First-principles data

At the r2SCAN+rVV10 level, the reaction O-H* + Sn(OMe)4 → O-Sn(OMe)3* + MeOH (first ligand exchange) on α-Al<sub>2</sub>O<sub>3</sub>(0001) hydroxylated to 15.3 bridging OH/nm² (1.37 nm² supercell) shows a product bond length r(Sn–O) for the newly formed bond of 2.00 Å.